compound; space group; theory; result
HfPdAu₂; Pmmn; r²SCAN; density of states within about 0.2 eV of the Fermi energy 0.368 states/eV per atom
AgCu₃Au₄Sn₄; C2/m; MACE-MPA-0 (machine-learned potential); "GH 19.48 GPa; aggregate Young's modulus Y (VRH) 53.80 GPa; VRH Poisson's ratio 0.381; longitudinal wave velocity of the polycrystalline aggregate 3.023 km/s; polycrystalline transverse sound velocity 1.326 km/s; Debye temperature ΘD from the average sound velocity 165.6 K"